DFT results

Compound, Space group, Case, Theory, Remark, Thermopower at 900 K for a doping level of 1e+18 cm⁻³ [uV/K], Thermopower at 900 K for a doping level of 1e+19 cm⁻³ [uV/K], Thermopower at 900 K for a doping level of 1e+20 cm⁻³ [uV/K], Thermopower at 900 K for a doping level of 1e+21 cm⁻³ [uV/K]
AgIn(SO4)2, #12, holes in the valence band, r2SCAN + spin-orbit coupling, "The holes are so heavy that they may hop rather than move in bands, which the calculation assumes", 824, 625, 426, 224
Zn2AlO2N, #36, holes in the valence band, r2SCAN + spin-orbit coupling, -, 837, 639, 442, 257
Hf3N4 (hafnium(IV) nitride), #12, holes in the valence band, r2SCAN + spin-orbit coupling, "The undoped crystal's own electrons and holes change the coefficient by 10 μV/K or more up to 10¹⁸ per cm³ at 900 K, and the second set's often at heavier doping and lower temperature too. Those values hang on the gap, and on giving electrons and holes the same relaxation time. r2SCAN usually makes a gap too narrow. HSE06 gives these bands a gap of 1.88 eV", 734, 547, 351, 171
Sr3W2O9, #167, conduction electrons, HSE06 + spin-orbit coupling, "The electrons are so heavy that they may hop rather than move in bands, which the calculation assumes", -820, -622, -423, -224